{"formula": "Ba3As3P3N8O6", "sg": "P1, #1", "xc": "DFT (PBEsol)", "remark": "doubtful: the cell isn't fully relaxed", "electron effective mass [m0]": 0.57}
{"formula": "ordered Ge0.5Sn0.5S", "sg": "Amm2, #38", "xc": "r2SCAN meta-GGA", "electron effective mass [m0]": 0.20}
{"formula": "indium aluminum gallium antimonide (InAlGa2Sb4)", "sg": "Amm2, #38", "xc": "r2SCAN+D4", "remark": "doubtful", "electron effective mass [m0]": 0.05}
{"formula": "GaCd2PN4", "sg": "Pmn2_1, #31", "xc": "r2SCAN meta-GGA", "electron effective mass [m0]": 0.24}